Calculations on C2 Re1 Y2 [#62] (at the r2SCAN equilibrium geometry, lattice constants ordered b < a < c) with r²SCAN with spin–orbit coupling yield a specific Sharvin conductance, (111) plane of 0.271 ×10¹⁵ S/m².
With PBE0-D3(BJ)//ωB97X-D3(BJ), we obtain for the gas-phase abstraction Ni(tmeda)Cl2 + H → Ni(CH3N(CH3)CH2CHN(CH3)CH3)Cl2 + H2 (tmeda: tetramethylethylenediamine) (remark: the same calculation in ωB97M-V missed its lab check on activation energies; spin-contaminated) a Δ‡H at 298 K (doublet PES, referenced to separated reactants) of 43.6 kJ mol⁻¹.
Calculations on isopropanol adsorbed on a-HfO$_2$ with a surface OH coverage of 6.7 per nm² (1.19 nm² surface unit cell, gas-phase pressure of 10 Pa) with transition-state theory on HSE06-D3(BJ)//r²SCAN+rVV10 (remark: not checked against measurements; one patch of a glass that a learned potential made) yield a log10 of the equilibrium fractional coverage of the molecular (non-dissociated) precursor state at 250 °C, ignoring its reactions of -1.8.
With r²SCAN, we obtain for a Zn atom (bonded to 4 O; 2.60 Å from the defect) at interstitial H (charge -1; as a hydroxyl; nearest metals Zn at 2.5 Å, Zn at 2.5 Å, Zn at 2.6 Å, Zn at 2.6 Å and In at 2.7 Å) in amorphous In-Zn oxide (In:Zn = 1:2) (remark: not checked against measurements; a learned potential made the glass; it may ionize in a larger cell; metals trap two of the electrons, and in HSE06 such forms are almost never as stable as charge +1; without the cell's charged background, about 0.2 eV higher per unit of positive charge; with the core hole its sign may differ) an initial-state zinc 1s core-electron binding energy minus its mean value in the film without defects of -0.15 eV and a defect-induced initial-state shift in the Zn 1s binding energy of the same atom of -0.17 eV.
Calculations on the reaction Ru(EtCp)2 → C14H17Ru* + H* (by C-H scission; Ru(EtCp)2 = bis(ethylcyclopentadienyl)ruthenium) at a full inhibitor layer of trimethoxy(propyl)silane (bound by Si(nPr)(OMe)3 → SiC5H13O2* + CH2O* + ½ H2; 2.0 per nm²), less one molecule per cell, on bare Mo(110) surface (1.54 nm² surface unit cell, gas-phase pressure of 10 Pa) with transition-state theory on rev-vdW-DF2//r²SCAN+rVV10 (remark: not checked against measurements; with estimated vibrations) yield an Arrhenius activation energy of the reaction from the adsorbed state at 250 °C of 0.07 eV, a log10 of the forward rate constant from the adsorbed state (s⁻¹) at 250 °C of 12.4, a log10(k_−1/s⁻¹) for the reverse step at 250 °C of 2.3 and a base-10 logarithm of the reactive sticking coefficient, 250 °C of 0.0.
Calculations on gaseous MnF2 (name: manganese difluoride) with ωB97M-V without VV10//ωB97X-D3(BJ) (remark: not checked against measurements) yield an isotropic static electronic polarizability of 3.69 Å3.
Calculations on an interstitial Rh in organosilicate glass (SiCOH) with a methyl-to-Si ratio of 1 (lowest-energy site per supercell, averaged over supercells) with PBEsol on r²SCAN geometries (remark: not checked against measurements; the glass is a bond-switching model; this method may prefer other sites) yield an ε(+2/+1) − E$_v$ of 0.25 eV and an ε(+1/0) − E$_v$ of 1.75 eV.
With CCSD(T)//PBE0-D3(BJ), we obtain for the gas-phase reaction InH2(OiPr) → InH2(OH) + propene (remark: not checked against measurements) an enthalpy of reaction at 298 K of 55.2 kJ mol⁻¹.
Calculations on the silylation channel of the gas-phase HfF$_4$ + SiH$_4$ reaction leading to Hf(SiH$_3$)F$_3$ + HF with CCSD(T)//ωB97X-D3(BJ) (remark: not checked against measurements) yield a ΔH$_{rxn}$ at 298 K of 219.1 kJ mol⁻¹.
Calculations on ZnO (P63mc) with Hf on 6.25% of the Zn sites (2.6×10²¹ cm⁻³) (periodic array of neutral dopants, at the undoped r2SCAN lattice, no spin-orbit coupling) with TASK on r²SCAN geometries (remark: not checked against measurements) yield an energy shift of the top of the valence band on doping, with the cores of the host atoms lined up of 0.059 eV, a remaining spectral weight at the top of the valence band of 67 %, a projection of the VBM state onto Hf of 0.1 %, a CBM shift upon doping, with host-core alignment of -0.313 eV, a CBM spectral weight of 97 % and a fraction of the conduction band edge state on hafnium of 3.1 %.
Calculations on the etch step (*Si)(*SiF)2SiF + H2O(g) + H2O(g) → (*Si)(*SiF)2Si(OH) + HF(g) + H2O(g) (H2O replacing F, with a second H2O as the proton's relay) on Si(110), with one F on each top Si atom (1.25 nm² cell) with HSE06-D3(BJ)//r²SCAN+rVV10 with a CCSD(T) cluster correction (remark: not checked against measurements) yield an E$_{coads}$ (both molecules before reaction, negative when bound) of -0.86 eV, a net energy change from isolated reactants to isolated products of 0.19 eV, a final-state energy relative to the separated reactants (products still adsorbed) of -0.06 eV and an energy change on desorption of both gaseous product molecules of 0.25 eV.
Calculations on one Ti atom on suspended graphene with a tetravacancy of one C and its three nearest neighbours, mono-H-terminated at all 6 rim atoms with RPBE on r²SCAN+rVV10 geometries (remark: the same calculation in r2SCAN+rVV10 missed its lab check) yield an adsorption energy at the most stable site, relative to the isolated atom (positive = bound) of 2.40 eV, an energy at the penetration transition state, referenced to the free atom of -2.10 eV, an energy at the global minimum site vs. adatom on the pristine sheet of -1.27 eV and an energy relative to an adatom on the pristine sheet at the transition state for passing through of -0.97 eV.